{"compound": "bcc Mo Σ33 (33.6°) asymmetric grain boundary (2̄ 1̄3 5)/(3̄ 3̄ 2) with an C interstitial", "system": "position 72 in the MLIP stability order of 76 sites (most stable = 1), coverage of 0.72 solute atoms per nm²", "method": "RPBE", "remark": "not checked against measurements", "energy of segregation from the most favorable bulk Mo site (negative for exothermic segregation) [eV]": 0.02}